First-principles data

Q: What does r2SCAN+rVV10 give for a Rh₃SbTe₂(101̄2) slab in P6₃/mmc?
A: The work function Φ is 4.78 eV.

Task: estimate the DFT (LDA) result for the (10-10) surface of TaPd3 in P63/mmc.
Answer: work function Φ 5.12 eV

Task: estimate the r2SCAN+rVV10 result for the (131) surface of SrSn2Bi in Cmcm.
Answer: work function Φ 3.73 eV

Task: estimate the DFT-PBEsol result for the (310) surface of VW in Pm-3m.
Answer: work function Φ 4.02 eV

Q: What does DFT-r2SCAN give for a SnAl₂Zr(110) slab in I4/mmm?
A: The work function Φ is 4.16 eV.

Task: estimate the r2SCAN+rVV10 result for an Ag₂Te₂Se(111) slab in R3̄m.
Answer: work function Φ 4.98 eV

Q: What does DFT-r2SCAN give for a Zr₅Ge₂(111̄) slab in C2/c?
A: The work function Φ is 3.58 eV.

Q: What does DFT-r2SCAN give for a WTi₄Ge₃(111) slab in I4/mcm?
A: The work function Φ is 4.25 eV.

Q: What does DFT-PBEsol give for a ScGe₂Te₂(0001) slab in R3̄m?
A: The work function Φ is 5.33 eV.

Task: estimate the DFT-r2SCAN result for the (112) surface of Pt5AlSi in P4/mmm.
Answer: work function Φ 5.30 eV

Q: What does DFT-r2SCAN give for a La₃CBi(041) slab in Cmmm?
A: The work function Φ is 2.87 eV.

Task: estimate the DFT-PBEsol result for the (100) surface of LaZn2Ga4 in P-4m2.
Answer: work function Φ 2.47 eV

Task: estimate the DFT-r2SCAN result for a CaBe2Ge2-type Ni₂PrAs₂(101) slab (spin-restricted).
Answer: work function Φ 3.09 eV

Task: estimate the DFT-r2SCAN result for a Ni₂EuAs₂(112) slab in P4/nmm.
Answer: work function Φ 3.92 eV

Q: What does DFT-r2SCAN give for the (121) surface of HfMo2N4 in Pnnm?
A: The work function Φ is 4.19 eV.

Q: What does DFT-r2SCAN give for the (210) surface of PdInSn in Cmce?
A: The work function Φ is 4.40 eV.

Task: estimate the DFT-r2SCAN result for a Ga₂CoSc₃(103) slab in P4/mmm.
Answer: work function Φ 3.77 eV

Q: What does DFT-r2SCAN give for a ZnNiLa(101̄2) slab in P6̄2m (spin-restricted)?
A: The work function Φ is 2.98 eV.

Q: What does DFT-r2SCAN give for the (100) surface of PtCd in Pmma?
A: The work function Φ is 4.72 eV.

Q: What does DFT-r2SCAN give for a Sc₂SiTe(010) slab in Cmcm?
A: The work function Φ is 3.81 eV.

Task: estimate the r2SCAN+rVV10 result for a ThBa₂Sb₂O(001) slab in Immm.
Answer: work function Φ 1.98 eV

Q: What does DFT-PBEsol give for the (001) surface of Zr2Si3 in Pmmn?
A: The work function Φ is 5.28 eV.

Q: What does r2SCAN+rVV10 give for a Ta₃SiTe₆(010) slab in Pnma?
A: The work function Φ is 4.81 eV.

Task: estimate the DFT-r2SCAN result for a NiNbB(150) slab in Cmcm (spin-restricted).
Answer: work function Φ 4.49 eV